Compound, Space group, Case, Method, Formation energy [eV per atom]
Bi3KMg2Zn2, "R-3m, no. 166", -, PBEsol, -0.2
NiP2Si, "Ima2, no. 46", -, PBEsol, -0.3
AlCoNi6, "P4/mmm, no. 123", -, SevenNet-l3i5 (machine-learned potential), -0.2
F6MnNa2, "P-31m, no. 162", in the ferromagnetic phase, r2SCAN+rVV10, -2.9
GeO10SnZr3, "R3m, no. 160", -, r2SCAN, -2.8
TiCoAl, P-62m, -, r2SCAN, -0.5
Ta2Re4W, C2/m, -, vdW-DF2, -0.1
NbTaTi, "P3m1, no. 156", -, MACE-MPA-0 (machine-learned potential), 0.0
AsCoCu, "P4/nmm, no. 129", -, PET-OMat-S (machine-learned potential), -0.1
Ba3O6Se, "R-3, no. 148", -, WC, -2.2
ordered ZrS1.5Se0.5, "Fmm2, no. 42", -, r2SCAN+D3(BJ), -1.5
LaTlSe2, R-3m, -, MACE-MPA-0 (machine-learned potential), -1.5